{"formula": "ferroelectric LiTaO₃", "sg": "R3c", "xc": "G₀W₀@r2SCAN (with r2SCAN's spin-orbit coupling added)", "theoretical minimum direct band gap (G0W0+SOC) [eV]": 5.80, "theoretical energy of the minimum direct gap above Eg in G₀W₀ with SO coupling [eV]": 0.03}
{"formula": "monoclinic KYGeS₄", "sg": "P2₁", "xc": "DFT-r2SCAN", "high-frequency dielectric constant ε∞ (r2SCAN)": 4.35}
{"formula": "rhombohedral Sc₂MgO(0001)", "sg": "R-3m", "xc": "DFT-r2SCAN", "surface energy γ [J/m²]": 1.25}
{"formula": "Ti6Ga4N", "sg": "C2221", "xc": "DFT-r2SCAN", "theoretical bandgap energy [eV]": 0.00}
{"formula": "elpasolite-type K₂NaGaF₆(110)", "sg": "Fm-3m", "xc": "DFT-r2SCAN", "surface energy γ [J/m²]": 0.54}
{"formula": "orthorhombic YMg₂In₃", "sg": "Pmmm", "xc": "DFT-r2SCAN", "atomic volume [A^3/atom]": 23.8}
{"formula": "marcasite-type NiSe₂", "xc": "DFT-PBEsol", "crystal density [g/cm3]": 6.95, "decomposition energy ΔEd (compound minus competing phases) [meV atom⁻¹]": 33, "D(EF) [per eV per atom]": 0.57, "lab value": "density 6.72 g/cm³ (kullerudite, calculated from X-ray cell)"}
{"formula": "IrCu2Al7", "sg": "P4/mnc", "case": "(113) surface", "xc": "DFT-r2SCAN", "surface energy γ [J/m²]": 1.45}
{"formula": "monoclinic CaLaCrVO₆", "sg": "Pc", "xc": "r2SCAN+U", "minimum optical vibrational frequency [cm⁻¹]": 93}
{"formula": "monoclinic In₂Ti₂O₇", "sg": "C2/m", "xc": "r2SCANh", "formation enthalpy [eV atom⁻¹]": -2.65}
{"formula": "monoclinic Ba₂Tm₂Zn₈O₁₃", "sg": "Cm", "xc": "HSE06 with spin-orbit coupling where it matters, averaged at 300 K, over all directions", "remark": "without spin-orbit coupling", "average effective mass of holes with the HSE06 hybrid functional [mₑ]": 2.06}
{"formula": "HgBeTe2", "sg": "I-42d", "xc": "r2SCAN+rVV10", "atomic volume [A^3/atom]": 27.7}
{"formula": "hexagonal Ti₂Ge", "sg": "P-62m", "xc": "DFT-r2SCAN", "lowest principal value of ρe-ph at room temperature from the r2SCAN functional [uOhm cm]": 16.21}
{"formula": "L12 TaRh₃", "xc": "revTPSS", "formation enthalpy [eV atom⁻¹]": -0.62}
{"formula": "orthorhombic Sc₂SO₆", "sg": "P2₁2₁2₁", "case": "temperature: 300", "xc": "Boltzmann equation in the hybrid HSE06", "average lattice thermal conductivity at room temperature from the Boltzmann transport equation (HSE06) [W m-1 K-1]": 4.59, "κL along the lowest-κ direction at room temperature (HSE06, BTE) [W m-1 K-1]": 4.25, "HSE06 Boltzmann-transport lattice thermal conductivity anisotropy (highest/lowest direction) at room temperature": 1.13, "mean frequency-normalised phonon linewidth at room temperature from HSE06 Boltzmann transport [%]": 1.64, "ratio of coherences' conductivity κC to total lattice thermal conductivity at room temperature (Boltzmann equation, HSE06) [%]": 12.31}
{"formula": "hexagonal HoPdZn", "sg": "P-62m", "xc": "linear response in r2SCAN", "total EPC strength": 0.67}